Computed values

Within PBE force theorem, mean field, MnCo₃N [Pm-3m, #221] (transition: Curie) is found to have a T_C (MFA, magnetic force theorem) of 1200 K.

Within r2SCAN+rVV10, CsCdAuS₂ [Cccm, #66] is found to have a magnetic moment per atom of 0.00 μB/atom.